HISS gives a (001) film of RbNaCdO2 (about 7 Å thick (on the ordered crystal's own axes), with Tl for the outermost Rb) a calculated minimum direct band gap of 3.244 eV. DFT-HSE06 gives the (110) surface plane of Mg2CdN2 (No. 139) (slab thickness = 6.6 Å) a calculated minimum direct band gap of 1.569 eV.